First-principles data

amorphous Al2O3 surface bearing 7.2 OH groups per nm², reaction O-H* + MoOCl4 → O-MoOCl3* + HCl at a full inhibitor layer of butylphosphonic acid (bound by BuPO3H2 + OH* → PC4H10O3* + H2O; 5.4 per nm²), 1.11 nm² cell, gas at 10 Pa
functional: transition-state theory on optB88-vdW//r2SCAN+rVV10
remark: not checked against measurements; from a constrained structure, not a true saddle; one patch of a glass that a learned potential made; the reference layer relaxed to a lower form; the slab has a lower form; with estimated vibrations
log10[k(400 °C)/s⁻¹] for the adsorbed precursor state reacting: -55.7

bare W(110) surface, reaction Mo(NtBu)2(NMe2)2 → Mo(NtBu)(NMe2)2* + NtBu* (Mo(NtBu)2(NMe2)2 = bis(tert-butylimido)bis(dimethylamido)molybdenum) at a full inhibitor layer of aniline (bound by aniline → C6H6N* + ½ H2; 2.0 per nm²), 1.48 nm² cell, gas at 10 Pa
functional: transition-state theory on rev-vdW-DF2//r2SCAN+rVV10
remark: not checked against measurements; an unconfirmed saddle; with estimated vibrations
log10[k(250 °C)/s⁻¹] for the adsorbed precursor state reacting: -14.7

amorphous Si3N4 with 4.3 NH2 and 4.3 NH per nm², reaction N-H* + Ru(EtCp)(dmpd) → N-Ru(dmpd)* + EtCpH (Ru(EtCp)(dmpd) = (2,4-dimethylpentadienyl)(ethylcyclopentadienyl)ruthenium) at a full inhibitor layer of butanal (bound by butanal → C4H8O*; 0.9 per nm²), 1.16 nm² cell, gas at 10 Pa
functional: transition-state theory on HSE06-D3(BJ)//r2SCAN+rVV10
remark: not checked against measurements; crowded by its periodic images; its edge-sharing tetrahedra may be unusually reactive; one patch of a glass that a learned potential made; the slab has a lower form; with estimated vibrations
log10[k(250 °C)/s⁻¹] for the adsorbed precursor state reacting: -8.8

amorphous SiO2 with 4.1 OH per nm², reaction Mo(CO)6 → Mo(CO)5* + CO at a full inhibitor layer of butanoic acid (bound by nPrCOOH + OH* → C4H7O2* + H2O; 3.4 per nm²), 1.45 nm² cell, gas at 10 Pa
functional: transition-state theory on optB88-vdW//r2SCAN+rVV10
remark: not checked against measurements; one patch of a glass that a learned potential made; the slab has a lower form; with estimated vibrations
log10[k(250 °C)/s⁻¹] for the adsorbed precursor state reacting: -2.1